Simulation summary

formula & space group & system & functional & remark & result & experimental value \\
\hline
LaKTe₂ & R-3m & - & r²SCAN & - & lowest antisite pair formation energy 1.36 eV & - \\
ZnGd₂BaO₅ & Pnma & - & r²SCAN & the magnetic order is undecided & magnetic moment 0.00 μ_B/atom & - \\
TaRu2Pt & P4/mmm & (110) surface & r²SCAN & - & surface formation energy 2.95 J/m² & - \\
In₂Eu₂Ca₂N & I4₁/amd & - & r²SCAN & - & density ρ 5.75 g cm⁻³; energy relative to competing phases 9 meV per atom; E_coh per atom 3.36 eV/atom; density of states at the Fermi level 0.93 per eV per atom & - \\
Al₃MnTa₂ & R-3m & - & r²SCAN & - & site magnetic moment (max.) 2.91 μ_B; magnetization 0.00 T; spin polarization ratio at the Fermi energy (absolute value) 0.00 %; FM stabilisation energy against the most favourable competing order -13 meV per magnetic atom & - \\
Sb₂Se₃ & R-3m & - & HSE06 with spin-orbit coupling & - & HSE06+SOC band gap 0.15 eV; E_inv (HSE06, negative for inverted bands) -0.15 eV & - \\
Al₃Fe₈ & R-3m & - & r²SCAN & - & volume per atom 12.2 Å^3/atom & - \\
cubic Sr₂Si & Fm-3m & - & r²SCAN & - & B_0 31 GPa & - \\
ordered Cd₀.₈Zn₀.₂Te & R3m & point defect Sb_Te & the study of a defect in HSE06 (with r²SCAN+rVV10's lattice and size correction) & - & donor ionisation energy E_C − E_D calculated with HSE06 1.57 eV; HSE06 defect acceptor level above the VBM 0.39 eV; distance of the deepest charge transition level from the closer band edge, calculated with HSE06 0.39 eV & - \\
M-NbGdO₄ & - & - & r²SCAN+rVV10 & - & site magnetic moment (max.) 6.88 μ_B; magnetization 0.00 T; FM stabilisation energy against the most favourable competing order -1 meV per magnetic atom & - \\
ZnMg₂S₃(010) surface & Cc & - & band alignment (HSE06, as a correction to r²SCAN+rVV10) & - & HSE06 min(CBO, VBO) vs. GaAs 0.92 eV; HSE06 valence band offset (hole barrier) from GaAs at the most stable surface 1.79 eV; E_CBM − E_CBM(GaAs) for the most stable facet in HSE06 0.92 eV & - \\
Ca2Nb2O7 & Fd-3m & - & r²SCAN & - & lowest antisite pair formation energy 0.75 eV & - \\
NaTl3Se4 & P4/mcc & - & r²SCAN & - & magnetic moment 0.00 μ_B/atom & - \\
AlHf₄N₂(023) surface & Cmcm & - & GGA-PBEsol & - & workfunction 3.59 eV & - \\
PbCuEr(10-12) surface & P6₃mc & - & r²SCAN & - & surface formation energy 1.15 J/m² & - \\
InCdPS & R3m & point defect Cr_In & the study of a defect in HSE06 (with r²SCAN+rVV10's lattice and size correction) & - & donor ionisation energy E_C − E_D calculated with HSE06 1.13 eV; HSE06 defect acceptor level above the VBM 1.08 eV; distance of the deepest charge transition level from the closer band edge, calculated with HSE06 0.49 eV & - \\
Fe₇Li₅O₁₂ & C2 & - & r²SCAN+U & - & OH adsorption free energy 0.33 eV; O₂ evolution overvoltage 0.79 V; Gibbs free energy change for converting adsorbed OH to adsorbed O 2.02 eV; distance of the descriptor ΔG(*O) − ΔG(*OH) from 1.6 eV 0.42 eV & - \\
SiO2 & Cm & - & r²SCAN & - & density ρ 1.77 g cm⁻³; energy relative to competing phases 21 meV per atom; E_coh per atom 6.45 eV/atom & SiO2 (phase not stated): density = 2.65 g/cm³ (crystalline), cohesive energy = 1864.9 kJ/mol (standard enthalpy of atomization) \\
BeV₃₆Ta₁₂C₁₂ & Pm & spin-unpolarized & r²SCAN & - & formation energy -0.34 eV/atom & - \\
Y20CrSi11 & Amm2 & dilute Cr solute & r²SCAN & - & solution energy E_sol of the solute 1.03 eV; dopant solution enthalpy ΔH_sol at the solid solubility limit 1.03 eV; ΔV per solute atom 6.0 Å³; dopant–vacancy binding energy 0.02 eV & - \\
Al₂VTi₄CN₂ & R3m & - & r²SCAN & - & volume per atom 12.2 Å^3/atom & - \\
UPr₂N₃ & C2/m & - & r²SCAN+rVV10 & - & volume per atom 16.2 Å^3/atom & - \\
GaFe₅ & Cmmm & - & r²SCAN & - & magnetic moment 2.19 μ_B/atom & - \\
AlTi4N3 & P63/mmc & - & r²SCAN & - & formation energy -1.65 eV/atom & - \\
β-Sr₂SiO₄ & P2₁/c & - & r²SCAN+rVV10 & - & density ρ 4.60 g cm⁻³; energy relative to competing phases -64 meV per atom; E_coh per atom 6.23 eV/atom & Sr2SiO4 (orthorhombic, Pnma): density = 4.5 g/cm³ (298 K) \\
zincblende CdSe & F-43m & - & the study of doping limits (r²SCAN+rVV10, against HSE06's band edges) & - & n-type doping limit below the CBM -0.89 eV; E_pin(p-type) − E_VBM -0.18 eV; lower of the two doping limits, each measured into the gap from its band edge -0.89 eV & - \\
Al₃Ca₃N₅(100) surface & P-1 & - & band alignment in G0W0 (on r²SCAN's bands) & - & quasiparticle ionisation energy (IE) from G_0W_0 4.94 eV; electron affinity from one-shot GW 0.59 eV & - \\
CuLuSrS₃ & Cmcm & - & a search for surface states (r²SCAN+rVV10) & may differ on a face or cut of like energy & surface band gap (semilocal DFT) 1.51 eV & - \\
Zn₂Sr₂As₃ & C2/m & neutral point defect V_Zn & r²SCAN & - & change in total supercell magnetisation on introducing a vacancy 0.00 μ_B & - \\
Ga₂Cu₂Te₃S & C2 & point defect Cr_Cu & r²SCAN+rVV10, against HSE06's band edges & - & donor ionization energy 1.00 eV; depth of the defect's deepest level from the nearer band edge 0.47 eV; peak emission energy E_em of the defect 0.90 eV; classical carrier capture barrier ΔE_b 1.92 eV & - \\
chalcopyrite CuBS₂ & - & - & r²SCAN+rVV10 & - & volume per atom 13.9 Å^3/atom & - \\
Ca2Si5N8 & Cc & - & r²SCAN & - & theoretical electronic band gap 3.81 eV & optical gap = 4.44 eV (monoclinic) \\